Ag₂AlGaS₄ (silver aluminum gallium sulfide) (I-4); DD-RSH-CAM; theoretical smallest direct gap: 3.316 eV
As1 Au2 In1 S4 (P1); TASK; theoretical smallest direct gap: 2.128 eV
ilmenite-type ZnSiO₃ (R-3), uniaxially strained by -2.25% along [1-100], zero transverse strain; HSE06 hybrid DFT; theoretical smallest direct gap: 6.347 eV; energy relative to the unstrained cell: 6.727 meV/atom; uniaxial stress, positive in tension: -10.87 GPa
InAl2GaAs2Sb2 (Pm), -1.5% biaxial strain in the (010) plane; HSE06 hybrid DFT; theoretical smallest direct gap: 0.782 eV; energy relative to the unstrained cell: 4.895 meV/atom; mean in-plane stress, positive in tension: -1.927 GPa